{"formula": "slab model of the orthorhombic Pbcn HfO2 (100) surface (free-standing, 6 cation layers)", "case": "indexed on a 4.9 × 5.7 × 5.2 Å cell, with 1 × (O replaced by NH) on each face per 30 Å² cell", "xc": "one-shot HSE06 on r2SCAN+rVV10 orbitals and geometries", "remark": "this method missed its lab check; sensitive to the arrangement of H; the k-mesh can miss a band edge", "average bulk-referenced IP of the two surfaces [eV]": 7.66}
{"formula": "slab model of the monoclinic Hf0.5Zr0.5O2 (110) surface (P21/c, free-standing, 8 cation layers)", "case": "Hf and Zr in alternate planes, with 1 × (O replaced by 2 F) on each face per 38 Å² cell", "xc": "one-shot HSE06 on r2SCAN+rVV10 orbitals and geometries", "remark": "this method missed its lab check; the k-mesh can miss a band edge", "ionisation energy I from bulk Ev at the face with higher E_vac [eV]": 9.15, "ionisation energy from the bulk band edge (face with the lower vacuum level) [eV]": 9.10}
{"formula": "a free-standing (001) film of 6 cation layers cut from tetragonal (P42/nmc) ZrO2", "case": "indexed on a 3.6 × 3.6 × 5.2 Å cell, with 2 HCl taken up on each face per 26 Å² cell", "xc": "HSE06 on r2SCAN+rVV10 geometries", "remark": "this method missed its lab check; sensitive to the arrangement of H; the k-mesh can miss a band edge", "average bulk-referenced IP of the two surfaces [eV]": 9.99}